Computed values

## LiNi2IO6 (R3)
PET-OMat-S (machine-learned potential) results
elastic stiffness constant C44: 43.71 GPa
ν_VRH: 0.264
polycrystalline P-wave velocity: 5.745 km/s
transverse elastic wave velocity in the polycrystal: 3.253 km/s
Debye temperature derived from elastic moduli: 486.1 K

## CoBiO (R-3m)
SevenNet-0 (machine-learned potential) results
elastic stiffness constant C44: 1.94 GPa
ν_VRH: 0.421

## BaZnGe2O6 (R-3)
rigid-ion Morse (force field) results
elastic stiffness constant C44: 13.41 GPa
ν_VRH: 0.303
polycrystalline P-wave velocity: 5.383 km/s
transverse elastic wave velocity in the polycrystal: 2.861 km/s
Debye temperature derived from elastic moduli: 391.3 K

## Nb2WMoCo8 (P3m1)
SevenNet-l3i5 (machine-learned potential) results
elastic stiffness constant C44: 60.87 GPa
ν_VRH: 0.357
polycrystalline P-wave velocity: 5.769 km/s
transverse elastic wave velocity in the polycrystal: 2.718 km/s
Debye temperature derived from elastic moduli: 392.7 K